Computed values

compound  space group  case  functional  largest lasting magnetic moment of any d shell in the paramagnetic regime [Bohr magnetons]  largest instantaneous d-electron local moment [Bohr magnetons]
1T-VS2  No. 164  substitutional Te impurity at the vanadium site, dopant: Te, 25%  PBEsol+DMFT  0.953  1.973